Q: What does r2SCAN meta-GGA give for a ThCd2(11-20) slab (P6/mmm) (thickness t = 12.5 Å)?
A: The mean nearest-neighbour distance is 3.064 Å, the geometric slab thickness excluding atomic radii is 10.52 Å and the minimum interatomic distance is 2.827 Å.

Q: What does HSE06 hybrid DFT give for a Sc4N2Se3(010) slab (C2/m) (thickness t = 5.5 Å)?
A: The mean nearest-neighbour distance is 2.226 Å, the geometric slab thickness excluding atomic radii is 4.019 Å and the minimum interatomic distance is 1.916 Å.

Q: What does r2SCAN+D3(BJ) give for a 2D slab of ordered GaSe0.5S0.5 (Pm) (2-layer stack)?
A: The mean nearest-neighbour distance is 2.362 Å, the vertical distance between the top and bottom atoms is 12.75 Å and the mean interlayer spacing ⟨d⟩ is 7.931 Å.

Q: What does r2SCAN meta-GGA give for the (10-10) surface of NiAuIn2 (P-3m1) (7.2 Å film)?
A: The mean nearest-neighbour distance is 2.579 Å, the geometric slab thickness excluding atomic radii is 5.638 Å and the minimum interatomic distance is 2.570 Å.

Task: estimate the r2SCAN meta-GGA result for a Nb2TiVO8(100) slab (Imm2) (thickness t = 10.0 Å) (remark: doubtful: a label or description may not fit the structure that was computed).
Answer: mean nearest-neighbour distance 1.916 Å, geometric slab thickness excluding atomic radii 9.231 Å and minimum interatomic distance 1.794 Å

Task: estimate the HSE06 hybrid DFT result for a M-yttrium tantalate(110) slab (C2/c) (thickness t = 9.5 Å).
Answer: mean nearest-neighbour distance 1.949 Å, geometric slab thickness excluding atomic radii 8.588 Å and minimum interatomic distance 1.837 Å

Task: estimate the r2SCAN meta-GGA result for the (110) surface of FeB-type TiSi (Pnma) (4.7 Å film).
Answer: mean nearest-neighbour distance 2.460 Å, geometric slab thickness excluding atomic radii 3.379 Å and minimum interatomic distance 2.341 Å

Q: What does HSE06 hybrid DFT give for the (100) surface of SrNbNO2 (I4cm) (5.5 Å film)?
A: The mean nearest-neighbour distance is 1.990 Å, the geometric slab thickness excluding atomic radii is 4.648 Å and the minimum interatomic distance is 1.821 Å.